At the r2SCAN+rVV10 and r2SCAN level, Cd2TeSe in I-42d (remark: signs depend on the cell's orientation) shows a piezoelectric constant e14 of -0.15 C m⁻² and a piezoelectric constant e36 of -0.14 C m⁻². At the r2SCAN and HSE06 level, wurtzite manganese(II) selenide (remark: signs depend on the cell's orientation) shows a piezoelectric constant e15 of -0.07 C m⁻², a piezoelectric constant e31 of -0.13 C m⁻² and a piezoelectric constant e33 of 0.20 C m⁻². According to r²SCAN, BaNbO2N in P4mm (remark: signs depend on the cell's orientation) has a piezoelectric constant e15 of -2.15 C m⁻², a piezoelectric constant e31 of -0.43 C m⁻² and a piezoelectric constant e33 of -2.77 C m⁻². According to r²SCAN, ordered Mg0.25Cd0.75O in P-43m (remark: signs depend on the cell's orientation) has a piezoelectric constant e14 of 0.86 C m⁻². According to r2SCAN+U and HSE06, lithium vanadium pyrophosphate in P2_1 (remark: signs depend on the cell's orientation) has a piezoelectric constant e34 of 0.22 C m⁻² and a piezoelectric constant e36 of -0.04 C m⁻². At the r²SCAN level, MgHgSi2P4 in I-4 (remark: signs depend on the cell's orientation) shows a piezoelectric constant e14 of 0.20 C m⁻², a piezoelectric constant e15 of 0.05 C m⁻², a piezoelectric constant e31 of 0.09 C m⁻² and a piezoelectric constant e36 of 0.00 C m⁻². At the r2SCAN+rVV10 and r2SCAN level, HgZn2Se3 in Cc (remark: signs depend on the cell's orientation) shows a piezoelectric constant e31 of -0.09 C m⁻², a piezoelectric constant e32 of -0.06 C m⁻², a piezoelectric constant e33 of 0.25 C m⁻² and a piezoelectric constant e35 of 0.01 C m⁻². According to r2SCAN+U and HSE06, VP2O7 in P2_1 (remark: signs depend on the cell's orientation) has a piezoelectric constant e34 of -0.35 C m⁻² and a piezoelectric constant e36 of -0.02 C m⁻².